DFT results

| compound | system | theory | remark | harmonic vibrational frequency [cm-1] |
|---|---|---|---|---|
| α-cristobalite SiO2(101) with 4.9 single silanols per nm² | band of the bend of OH bonded to Hf and Si (one mode per cell) at the reacting site after the step Hf-O-H* + SiMe3(NMe2) → Hf-O-SiMe3* + HNMe2 (earlier: HfCl4 binds at O-H and loses Cl as HCl, then H2O replaces the grafted group's Cl with OH, releasing HCl (three times)), 1.6 nm² cell | r²SCAN+rVV10 | such values missed their lab check in r2SCAN+rVV10; the product may have lower forms | 996 |